DFT results

Task: estimate the HSE06 result for monoclinic RuCa2O5 (space group P2_1/c).
Answer: volume per atom 12.5 Å^3/atom

Q: What does r2SCAN+U give for rhombohedral TiAl2InO6 (space group R32)?
A: The volume per atom is 11.9 Å^3/atom.

Q: What does r2SCAN+rVV10 give for orthorhombic AsF3 (space group Ama2)?
A: The volume per atom is 15.3 Å^3/atom.

Task: estimate the r2SCAN result for tetragonal OsFeMn2 (space group P4/mmm).
Answer: volume per atom 13.2 Å^3/atom

Q: What does r2SCAN+rVV10 give for tetragonal Mg5Te4S (space group I-4)?
A: The volume per atom is 30.8 Å^3/atom.

Q: What does r2SCAN give for Co4Ni4Pd (space group I4/mmm)?
A: The volume per atom is 11.2 Å^3/atom.

Task: estimate the r2SCAN result for monoclinic IrSc2O5 (space group P2_1/c).
Answer: volume per atom 11.2 Å^3/atom

Q: What does r2SCAN give for monoclinic InScN2 (space group Pm)?
A: The volume per atom is 13.4 Å^3/atom.